First-principles data

SevenNet-l3i5 (machine-learned potential) gives monoclinic Ta2Nb2As4SbP3 (Cm, no. 8) (-1.5% (010) biaxial strain, out-of-plane dimension fixed) an E_strain of 8.644 meV/atom and an average in-plane normal stress (+ tensile, − compressive) of -5.321 GPa.
MACE-MPA-0+D3(BJ) (machine-learned potential) predicts that CdI2-type tin(IV) selenide (uniaxially strained by +0.5% along [1-100]) has an E_strain of 0.154 meV/atom and a uniaxial stress σ (positive in tension) of 0.387 GPa.
rSCAN predicts that tetragonal B2NAs (P-4m2, no. 115) (under biaxial strain of +1% in the (110) plane) has an E_strain of 2.700 meV/atom and an average in-plane normal stress (+ tensile, − compressive) of 4.697 GPa.
PET-MAD-S 1.6+D3(BJ) (machine-learned potential) gives orthorhombic Zr3GeO8 (Pmmm, no. 47) (uniaxially strained by +2% along [010]) an E_strain of 5.272 meV/atom and a uniaxial stress σ (positive in tension) of 6.920 GPa.
DFT (PBEsol) gives cubic hafnium orthosilicate (F-43m, no. 216) (under biaxial strain of -1.6% in the (001) plane) an E_strain of 2.710 meV/atom and an average in-plane normal stress (+ tensile, − compressive) of -1.172 GPa.
r2SCAN meta-GGA predicts that tetragonal SrAuSi3 (I4mm, no. 107) (under biaxial strain of +1.5% in the (001) plane) (remark: doubtful) has an E_strain of 4.244 meV/atom.
PET-MAD-S 1.6 (machine-learned potential) gives tetragonal Cr2In (I4/mmm, no. 139) ([100], [001] shear strain component = +3.6%) an E_strain of 2.557 meV/atom and a shear component of the stress tensor of 1.800 GPa.
MACE-MPA-0 (machine-learned potential) gives tetragonal Sr2RuFeO6 (P4/mmm, no. 123) (uniaxially strained by +1.5% along [110]) an E_strain of 1.516 meV/atom and a uniaxial stress σ (positive in tension) of 2.522 GPa.
MACE-MPA-0 (machine-learned potential) predicts that trigonal Ga2AlN2As (P3m1, no. 156) ([11-20] axis strained by +3.6%, remaining dimensions unchanged) has an E_strain of 8.079 meV/atom and a uniaxial stress σ (positive in tension) of 4.929 GPa.
PET-OMat-S (machine-learned potential) gives rhombohedral CrFeO3 (R32, no. 155) (under biaxial strain of +0.75% in the (11-20) plane) an E_strain of 1.165 meV/atom and an average in-plane normal stress (+ tensile, − compressive) of 2.369 GPa.
bond-order (force field) predicts that hexagonal cadmium selenide (uniaxially strained by -1.5% along [0001]) has an E_strain of 1.200 meV/atom and a uniaxial stress σ (positive in tension) of -1.005 GPa.
MACE-MPA-0 (machine-learned potential) predicts that tetragonal Fe2PtNi9 (P4/mmm, no. 123) (under biaxial strain of +1% in the (001) plane) has an E_strain of 1.855 meV/atom and an average in-plane normal stress (+ tensile, − compressive) of 2.494 GPa.
DFT (PBE) predicts that Pb2TiSnO6 (Pmm2) (-1% biaxial strain in the (001) plane) has an E_strain of 0.497 meV/atom and an average in-plane normal stress (+ tensile, − compressive) of -0.336 GPa.
DFT (PBEsol) predicts that rhombohedral In3AlAs4 (R3m, no. 160) (under biaxial strain of +1.5% in the (0001) plane) has an E_strain of 4.573 meV/atom and an average in-plane normal stress (+ tensile, − compressive) of 1.747 GPa.
PET-MAD-S 1.6 (machine-learned potential) predicts that rhombohedral SnGe3 (R3m, no. 160) (under biaxial strain of +1% in the (11-20) plane) has an E_strain of 1.794 meV/atom and an average in-plane normal stress (+ tensile, − compressive) of 1.059 GPa.
PET-OMat-S (machine-learned potential) gives tetragonal BaYMn2O5 (P4/mmm, no. 123) (uniaxially strained by +2.4% along [001]) (remark: not the ground state) an E_strain of 3.365 meV/atom and a uniaxial stress σ (positive in tension) of 3.143 GPa.
r2SCAN meta-GGA gives monoclinic Mg2CdZnO4 (Pm, no. 6) ([001], [010] shear strain component = +3.38%) an E_strain of 1.451 meV/atom and a shear component of the stress tensor of 1.083 GPa.
DFT (PBE) gives rock-salt hafnium mononitride (Fm-3m, no. 225) (uniaxially strained by -3% along [001]) (remark: doubtful) an E_strain of 20.11 meV/atom.
rigid-ion Morse (force field) predicts that MgZn2O3 (Cmc21) (-1% uniaxial strain along [010]) has an E_strain of 0.356 meV/atom and a uniaxial stress σ (positive in tension) of -0.954 GPa.
EAM (force field) gives orthorhombic Ti3Cu2Al (Pmmn, no. 59) (uniaxially strained by +0.8% along [010]) (remark: doubtful: it relaxed to a cell whose proportions differ from the given one's by over 8%) an E_strain of 0.094 meV/atom and a uniaxial stress σ (positive in tension) of 0.230 GPa.
SevenNet-l3i5 (machine-learned potential) gives tetragonal FePt3 (P4/mmm, no. 123) (under biaxial strain of +1.5% in the (001) plane) an E_strain of 6.463 meV/atom and an average in-plane normal stress (+ tensile, − compressive) of 4.447 GPa.
PET-MAD-S 1.6 (machine-learned potential) predicts that FeB-type YPt (uniaxially strained by -2.4% along [001]) has an E_strain of 3.230 meV/atom and a uniaxial stress σ (positive in tension) of -2.016 GPa.
DFT (PBEsol) predicts that rhombohedral Ta2Nb2WC5 (R-3m, no. 166) (under biaxial strain of +1% in the (0001) plane) has an E_strain of 3.661 meV/atom and an average in-plane normal stress (+ tensile, − compressive) of 5.890 GPa.
MACE-MPA-0+D3(BJ) (machine-learned potential) predicts that 8H-SiC (P63mc) (-0.75% uniaxial strain along [11-20]) has an E_strain of 0.746 meV/atom and a uniaxial stress σ (positive in tension) of -3.094 GPa.
PET-OMat-S+D3(BJ) (machine-learned potential) predicts that rhombohedral HfSSe (R3m, no. 160) (uniaxially strained by -2.4% along [1-100]) has an E_strain of 3.614 meV/atom and a uniaxial stress σ (positive in tension) of -2.134 GPa.
SevenNet-l3i5+D3(BJ) (machine-learned potential) gives ferroelectric lithium tantalate (+2.4% (0001) biaxial strain, out-of-plane dimension fixed) an E_strain of 10.33 meV/atom and an average in-plane normal stress (+ tensile, − compressive) of 6.125 GPa.
PET-OMat-S (machine-learned potential) gives monoclinic Ta3Nb2VN6 (Pm, no. 6) (under biaxial strain of -3% in the (100) plane) an E_strain of 42.36 meV/atom and an average in-plane normal stress (+ tensile, − compressive) of -22.41 GPa.
GFN1-xTB (tight binding) predicts that rhombohedral Co4GeSi3 (R3, no. 146) (under biaxial strain of +1% in the (0001) plane) has an E_strain of 1.880 meV/atom and an average in-plane normal stress (+ tensile, − compressive) of 2.509 GPa.
PET-OMat-S (machine-learned potential) gives rhombohedral Co2Pd2Mn (R3m, no. 160) (under biaxial strain of -2.4% in the (0001) plane) an E_strain of 13.84 meV/atom and an average in-plane normal stress (+ tensile, − compressive) of -6.746 GPa.
DFT-LDA gives trigonal Zn8S7Se (P3m1, no. 156) ([0001] axis strained by +3%, remaining dimensions unchanged) an E_strain of 6.915 meV/atom and a uniaxial stress σ (positive in tension) of 4.431 GPa.
PET-OMat-S (machine-learned potential) gives AlB2-type tantalum diboride (P6/mmm, no. 191) (under biaxial strain of +1.5% in the (0001) plane) an E_strain of 6.982 meV/atom and an average in-plane normal stress (+ tensile, − compressive) of 7.819 GPa.
PET-OMat-S+D3(BJ) (machine-learned potential) predicts that α-Zr2N2S (under biaxial strain of +1.2% in the (11-20) plane) has an E_strain of 3.471 meV/atom and an average in-plane normal stress (+ tensile, − compressive) of 3.192 GPa.